{"compound": "Si₃Ge (P-4m2) doped with 1.9×10²⁰ cm⁻³ phosphorus (1.56% of the Ge sites)", "system": "ordered alloy, periodic array of neutral dopants, at the undoped r2SCAN lattice, no spin-orbit coupling", "method": "TASK on r2SCAN geometries", "remark": "not checked against measurements; the sampled k-points may miss some valleys", "E_F − E_C [eV]": 0.270}
{"compound": "Si0.5Ge0.5(100)-(2×1), with one Cl on each dimer atom", "system": "etch step (*Si)2GeCl2 + HCl(g) → (*Si)GeCl3 + *SiH (HCl breaking the Ge-Si back bond; once the site has reacted with 1 Cl2), at a site where one Ge atom starts bonded to Cl at 2.14, Cl at 2.24, Si at 2.37, Si at 2.46 Å, 1.22 nm² cell", "method": "HSE06-D3(BJ)//r2SCAN+rVV10 with a ωB97M-V cluster correction", "remark": "r2SCAN+rVV10 missed its lab check on barriers; includes the strain of a crowded layer; one random arrangement of the alloy", "intrinsic barrier from the adsorbed state [eV]": 1.63, "ΔE_TS (relative to the separated reactants) [eV]": 1.46, "reverse activation energy [eV]": 2.34, "overall barrier (largest rise from any state to a later one) [eV]": 1.63}
{"compound": "TiCl₄ on a-Al₂O₃ with 7.2 F per nm²", "system": "coverage 0.90 per nm², intact", "method": "HSE06-D3//r2SCAN+rVV10", "remark": "not checked against measurements; partly dissociated, with a bond stretched by over 18%; one small patch, and a learned potential made the glass; the surface is metastable, as it has a lower form; a bond of the surface opens", "adsorption energy (negative if bound) [eV]": -1.87}
{"compound": "Ge3 La1 Ru1", "space_group": "#107", "system": "r2SCAN structure", "method": "r2SCAN", "Sharvin conductance per unit area through the (001) plane [×10¹⁵ S/m²]": 0.503, "Sharvin conductance per unit area through the (100) plane [×10¹⁵ S/m²]": 0.343, "Sharvin conductance per unit area through the (110) plane [×10¹⁵ S/m²]": 0.334, "Sharvin conductance per unit area through the (101) plane [×10¹⁵ S/m²]": 0.383, "Sharvin conductance per unit area through the (111) plane [×10¹⁵ S/m²]": 0.359}
{"compound": "TiN(001)/monoclinic HfO₂(010)/TiN(001) capacitor", "system": "Ti atom (bonded to 1 O at 2.05 Å and 5 N at 2.07 to 2.23 Å; in the electrode's outer plane) in a stack", "method": "r2SCAN ΔSCF", "remark": "atoms' shifts narrowly missed their lab check; one small model of the interface; the stack has a lower, rebuilt form", "Ti 2p3/2 binding energy relative to the Fermi level, calibrated to one measured line [eV]": 455.61, "Ti 2p chemical shift from the mean binding energy in the electrode interior [eV]": 0.52}
{"compound": "Ru(tmm)(CO)2 adsorbed on Ru(10-15)", "system": "tmm: trimethylenemethane", "method": "rev-vdW-DF2", "shortest Ru_ads–Ru_surf distance [Å]": 2.57, "shortest C–Ru bond length between adsorbate and surface [Å]": 2.08, "shortest O–Ru bond length between adsorbate and surface [Å]": 2.34, "maximum C-C bond length within the adsorbate [Å]": 1.46, "largest Ru-C bond length inside the adsorbate [Å]": 2.29, "largest C-O bond length inside the adsorbate [Å]": 1.23}
{"compound": "4-atom Bi cluster on the Ta(110) surface", "system": "lowest heaped or upright form", "method": "r2SCAN+rVV10", "d_min(Bi-Bi) in the cluster [Å]": 2.79, "nearest-neighbour distance to surface Ta [Å]": 2.84, "Σq_Bader over the cluster atoms [e]": -1.02, "net spin magnetization of the cluster by Hirshfeld partitioning [μB]": 0.0, "cluster–support adhesion energy, E_adh (gas-phase cluster fixed in the adsorbed geometry as reference, positive for binding) [eV]": 6.95}
{"compound": "gaseous Al(acac)2", "system": "name: bis(acetylacetonato)aluminium", "method": "ωB97M-V//ωB97X-D3(BJ)", "remark": "a ground state's spin is unsure; spin-contaminated", "C 2p contribution to the orbital occupied by the extra electron at the optimized anion geometry [%]": 67, "O 2p contribution to the orbital occupied by the extra electron at the optimized anion geometry [%]": 20, "H 1s contribution to the orbital occupied by the extra electron at the optimized anion geometry [%]": 9, "fraction of the relaxed anion's excess-electron orbital outside the occupied free-atom shells [%]": 4, "rms radius of the added electron's orbital at the anion equilibrium geometry [Å]": 2.0}
{"compound": "wurtzite GaN with La on 33.3% of the cation sites", "system": "(0001) film at +3% biaxial strain, one quasi-random Ga32La16N48 cell", "method": "LDA", "remark": "the same calculation in r2SCAN+rVV10 missed its lab check", "optical dielectric constant normal to the c-axis": 7.62, "optical dielectric constant along the c-axis": 7.40}
{"compound": "the reaction HI* → H* + I* on Si-terminated TiSi(210) (axes b < c < a)", "method": "r2SCAN+rVV10//rev-vdW-DF2", "remark": "the same calculation in rev-vdW-DF2 missed its lab check; the saddle is mainly another motion than the bond's breaking", "activation barrier relative to the adsorbed reactant [eV]": 0.14, "apparent activation barrier, referenced to the gas-phase reactant [eV]": -0.54}
{"compound": "melt-quenched amorphous InGaZnO₄ (quench rate 3 K/ps)", "system": "O atom (bonded to 2 Ga and 1 Zn; 3.58 Å from the defect) at interstitial H (charge -1; as a hydroxyl; nearest metals Zn at 2.3 Å, Ga at 2.3 Å, In at 2.5 Å, Ga at 2.8 Å and In at 2.8 Å)", "method": "r2SCAN", "remark": "such values missed their lab check; a learned potential made the glass; it may ionize in a larger cell; metals trap two of the electrons, and in HSE06 such forms are almost never as stable as charge +1", "NQCC C_Q for ¹⁷O [MHz]": 5.60, "EFG asymmetry parameter η": 0.14}
{"compound": "gaseous InMe2F", "system": "name: fluorodimethylindium", "method": "binary-encounter-Bethe (BEB) theory on Hartree-Fock orbitals with an ωB97M-V threshold", "remark": "not checked against measurements", "ionization rate constant K_iz for Maxwellian electrons at T_e = 2 eV [m³/s]": 1.6e-16, "ionization rate constant K_iz for Maxwellian electrons at T_e = 3 eV [m³/s]": 1.5e-15, "ionization rate constant K_iz for Maxwellian electrons at T_e = 5 eV [m³/s]": 1.1e-14, "ionization rate constant K_iz for Maxwellian electrons at T_e = 10 eV [m³/s]": 6.2e-14}
{"compound": "SiCl₂I₂_ads → SiClI₂_ads + Cl_ads on silicon-terminated NbSi₂(10-12)", "method": "optB88-vdW//rev-vdW-DF2", "remark": "not checked against measurements", "reaction energy for separately adsorbed reactants and products [eV]": -1.35}
{"compound": "methylated amorphous SiO2 (a model of SiOCH), with 2.8 Si-CH3 and 1.4 OH per nm²", "system": "Si2H6 adsorbed, 1.45 nm² cell, gas at 10 Pa", "method": "transition-state theory on r2SCAN+rVV10", "remark": "not checked against measurements; one patch of a glass that a learned potential made; the slab may have a lower form", "log10 of the equilibrium site occupancy (fraction of sites) by the intact molecule at 250 °C, neglecting reactions": -7.9}
{"compound": "HfO₂/SiO₂/Si₀.₇₅Ge₀.₂₅(001) (channel strained to Si)", "system": "Si atom (bonded to 1 P at 2.29 Å, 2 Si at 2.37 to 2.38 Å and 1 Ge at 2.40 Å; bonded to the added P; 1.8 Å into the Si0.75Ge0.25 from the Si0.75Ge0.25/SiO2 interface at the channel's upper face) at a Si dangling bond (backed by one Ge, one O and one Si) with P in place of the Si (charge 0; 0.5 Å into the Si0.75Ge0.25 from the Si0.75Ge0.25/SiO2 interface at the channel's upper face) in a stack", "method": "HSE06 ΔSCF", "remark": "atoms' shifts narrowly missed their lab check; one small model of the interface; the alloy is an ordered stand-in; the frozen core made Si's shifts 12% too large in test molecules", "change in the same atom's Si 2p binding energy on introducing the defect [eV]": 0.26}
{"compound": "monoclinic ZrO₂", "space_group": "#14", "system": "pair made of a substitutional Si impurity at the Zr site and a substitutional Ti impurity at the Zr site (Si_Zr–Ti_Zr), charge 0, C1 symmetry, local vibrational mode: the 3rd highest of 3", "method": "r2SCAN", "remark": "the structure may be metastable in r2SCAN; may lie within the host's longitudinal optical band", "kinetic energy distribution (KED) fraction for the more strongly contributing of 2 O atoms located 1.66 Å from the defect Si": 0.43, "fraction of the mode's kinetic energy localized on the defect's Si atom": 0.28, "modal KE fraction (O neighbour, 1.64 Å from defect Si)": 0.08, "modal KE fraction (O neighbour, 1.71 Å from defect Si)": 0.07, "kinetic energy distribution (KED) fraction for the more weakly contributing of 2 O atoms located 1.66 Å from the defect Si": 0.07}
{"compound": "bare Si(111), with adatoms and rest atoms (2×2)", "system": "etch step Cl2(g) → 2 Cl (each on 1 Si) (Cl2 breaking its Cl-Cl bond), 1.54 nm² cell", "method": "HSE06-D3(BJ)//r2SCAN+rVV10", "remark": "not checked against measurements", "energy of the product relative to the separated reactants [eV]": -5.52}
{"compound": "CO adlayer on the Co/Si-terminated CoSi(100) surface", "system": "1.17 nm² cell", "method": "RPBE//rev-vdW-DF2", "remark": "not checked against measurements; a forced packing, past saturation", "average binding energy per adsorbate at 13.7 per nm², with negative meaning bound [eV]": -0.25, "average binding energy per adsorbate at 15.4 per nm², with negative meaning bound [eV]": 0.06}
{"compound": "gas-phase ion-pair formation e⁻ + Zr(MeCp)2 → Zr(MeCp)⁺ + MeCp⁻ + e⁻", "method": "ωB97M-V//ωB97X-D3(BJ)", "remark": "not checked against measurements", "thermochemical onset at 0 K [eV]": 8.52}
{"compound": "gas-phase ion-pair formation e⁻ + B(tBu)Cl2 → B(tBu)Cl⁺ + Cl⁻ + e⁻", "method": "r2SCAN-D4//ωB97X-D3(BJ)", "remark": "not checked against measurements", "thermochemical onset at 0 K [eV]": 8.00}
{"compound": "amorphous In-Ga-Zn oxide (In:Ga:Zn = 3:1:1)", "system": "In atom (bonded to 6 O; 2.87 Å from the defect) at interstitial H (charge +1; as a hydroxyl; nearest metals In at 2.6 Å, In at 2.6 Å, In at 2.8 Å, In at 2.9 Å and In at 3.1 Å)", "method": "HSE06 on r2SCAN geometries", "remark": "such values missed their lab check, which had only other elements; a learned potential made the glass", "¹¹⁵In quadrupolar coupling constant C_Q [MHz]": -300}
{"compound": "bare Cu2O(111)", "system": "ordered monolayer of the alcohol C10H5F17O (R-OH → RO* + H*, R = 1H,1H,2H,2H-perfluorodecyl, H* on a surface anion), 3.23 molecules per nm², 1 per cell", "method": "rev-vdW-DF2", "remark": "this kind of calculation missed its lab check; such tilts were far too large; a non-stoichiometric surface may be more stable; protons moved, so the layer isn't quite the equation's product; includes a rearrangement of the surface", "chain tilt with respect to the substrate normal [°]": 41}
{"compound": "ferroelectric Pca2_1 Hf₀.₅Zr₀.₅O₂(001) film sandwiched between W(110) electrodes under short-circuit conditions", "system": "8 cation planes thick, ordered alloy, bcc W strained to fit the film, abrupt single-domain model, polarization counted from cubic fluorite, planes counted from the interface that the polarization points away from", "method": "r2SCAN+rVV10", "remark": "not checked against measurements", "electronic density of states D(E_F) in cation layer 7 [per eV per cation]": 0.0085, "electronic density of states D(E_F) in cation layer 8 [per eV per cation]": 0.21}
{"compound": "aqueous conversion of [Ti(C6H5O7)(OH)(H2O)2] (distorted octahedral, singlet, ligand bound by 1 alcohol O and 2 carboxyl O, protonated at carboxyl O) to [Ti(C6H6O7)(OH)2(H2O)2] (octahedral, singlet, ligand bound by 1 alcohol O and 1 carboxyl O, protonated at carboxyl O ×2)", "system": "balanced by liquid water; ligand, in any protonation state: citrate", "method": "r2SCAN-D4/SMD//B3LYP-D4 with no outer waters", "remark": "not checked against measurements", "standard Gibbs free energy change at 25 °C [kJ mol⁻¹]": 14.5}
{"compound": "Al3 Sc1", "space_group": "#221", "system": "sulfur trapped by the scandium vacancy, S next to 4 Al and 1 Sc", "method": "r2SCAN", "remark": "rough, from a coarse k-mesh", "relaxation volume [Å3]": 6.4}
{"compound": "isolated slab with 8 metal-atom layers built from bulk P42/nmc HfO₂ in the (112) orientation", "system": "indexed on a 3.6 × 3.6 × 5.2 Å cell, with 1 × (O replaced by 2 F) on each face per 36 Å² cell", "method": "r2SCAN+rVV10", "remark": "not checked against measurements; it may have no barrier to the lower form; only metastable", "surface stress σ_s parallel to the 5.04 Å side of the cell (+ tensile, − compressive) [N/m]": -2.28, "surface stress σ_s perpendicular to the 5.04 Å cell vector (negative if compressive) [N/m]": 3.69, "surface shear stress magnitude along the 5.04 Å cell vector [N/m]": 1.03}
{"compound": "reaction Hf(Cp)* → Hf(cyclo[CCHCHCHCH])* + H* on Si-terminated HfSi(210) (axes b < c < a)", "method": "harmonic transition-state theory on r2SCAN+rVV10//rev-vdW-DF2", "remark": "the same calculation in rev-vdW-DF2 missed its lab check on barriers", "200 °C forward rate constant, log10(k/s⁻¹)": 3.3, "300 °C forward rate constant, log10(k/s⁻¹)": 4.9, "400 °C forward rate constant, log10(k/s⁻¹)": 6.1, "common logarithm of the rate constant of the back reaction in s⁻¹ per site, at 300 °C and unit coverages": 7.4}
{"compound": "Al-site Ir at a CsCl-type IrAl asymmetrical GB (Σ75, (3 -4 0)/(2 -11 10), 52.2°)", "system": "lowest arrangement found, 5.95 antisite atoms per nm²", "method": "r2SCAN", "remark": "not checked against measurements", "mean energy of segregation per antisite defect from a substitutional lattice site in bulk IrAl (negative if exothermic) [eV]": -1.73}
{"compound": "WN", "space_group": "Pm-3m", "system": "interstitial Co", "method": "RPBE on r2SCAN geometries", "remark": "not checked against measurements", "Co defect formation energy (reference: elemental bulk Co) [eV]": 1.25}
{"compound": "SiH₂I₂* → SiHI₂* + H* on Si-precovered Ni/Si-terminated NiSi(111) (2.6 Si/nm²)", "system": "1.16 nm² cell", "method": "harmonic transition-state theory on rev-vdW-DF2", "remark": "this method missed its lab check on clean surfaces' barriers; DFT didn't follow the whole path", "200 °C forward rate constant, log10(k/s⁻¹)": 8.7, "300 °C forward rate constant, log10(k/s⁻¹)": 9.2, "400 °C forward rate constant, log10(k/s⁻¹)": 9.6, "common logarithm of the rate constant of the back reaction in s⁻¹ per site, at 300 °C and unit coverages": 3.2, "base-10 logarithm of the reactive sticking coefficient at 300 °C": -2.6}
{"compound": "beta-Si₃N₄", "system": "substitutional As impurity at the Si site (As_Si), charge 0, spin 1/2, about Cs symmetry, nucleus: Si with 4 N at 1.72 to 1.74 Å, 5.87 Å from the atom with the most spin, mean of 2 alike", "method": "PBEsol on HSE06 geometries", "remark": "this charge is never the stable one; the isotropic part lacks core polarization", "²⁹Si a_iso [MHz]": -13.3, "anisotropic part b of the silicon-29 hyperfine interaction (where A∥ = a + 2b) [MHz]": -0.73}
{"compound": "ZrSiO4", "space_group": "I41/amd", "system": "vacancy of Si, in its lowest form at each charge", "method": "HSE06", "remark": "not checked against measurements", "relaxation volume (charge state -4, electron reservoir at the VBM) [Å3]": 15.4, "relaxation volume in charge state -4 with the Fermi level at the conduction band minimum [Å3]": -2.2, "formation energy shift per percent of tensile biaxial (001) strain, q = -4, at E_F = E_V [meV/%]": -182, "dE_f/dε (uniaxial stress ∥ [100], tensile ε > 0, q = -4, E_F = E_VBM) [meV/%]": -87}